Calculated properties

formula  symmetry  system  method  remark  result
InAs:Tl (F-43m, [Tl] = 1.1×10²¹ cm⁻³, 6.25% of the In sublattice)  -  periodically arranged neutral impurities, cell dimensions from r2SCAN+rVV10 for the undoped crystal, no spin-orbit interaction  r2SCAN  not checked against measurements  CB group velocity divided by that of the pristine host, corrected for supercell folding and taken at the level one electron per impurity atom would reach 0.99; conduction-band unfolding weight at the nominal Fermi energy for one electron per impurity 89 %; Tl character of the conduction band at the Fermi level corresponding to one electron per dopant 8.9 %; CB weight on replaced host atom (undoped, at EF for n = N_dopant) 3.4 %
gas-phase electron-impact dissociative ionization RuF2Cl + e⁻ → F⁺ + RuFCl + 2e⁻  -  -  PBE0-D3(BJ)//ωB97X-D3(BJ)  not checked against measurements  thermochemical onset at 0 K 20.79 eV
InAl7N8  Cm  interstitial O, an ordered alloy  r2SCAN  the spin is unsure; a lower state may be missing  number of unpaired electrons (q = +1) 1; number of unpaired electrons (q = 0) 0.0; number of unpaired electrons (q = -2) 0.0; O site-projected magnetic moment inside the PAW augmentation sphere, defect charge +1 0.09 Bohr magnetons
RhCl(PF3)2* dissociation into RhCl(PF3)* and PF3* on Si-precovered Rh(111) (10.2 Si/nm²)  -  simulation cell of 1.57 nm² in the surface plane  harmonic transition-state theory on r2SCAN+rVV10//rev-vdW-DF2  the same calculation in rev-vdW-DF2 missed its lab check on clean surfaces' barriers; the surface itself rearranges; only an estimate, as no saddle converged; the slab's lower magnetic state isn't used; may be too fast, as any rise to the separated fragments isn't counted  log10 of the probability of reaction per surface impingement from the gas at 300 °C 0.0